First-principles data

Within LDA, Ba2NbO6Tl (R-3) (remark: doubtful) is found to have a mh* (harmonic average over directions) of 0.698 m_e. C2H6Se6 (P2_1/c) (under uniaxial strain of -1.5% in the [010] direction) was studied in rVV10, where its mh* (harmonic average over directions) equals 1.674 m_e, its strain energy per atom equals 0.159 meV per atom and its uniaxial stress σ (positive in tension) equals -0.182 GPa.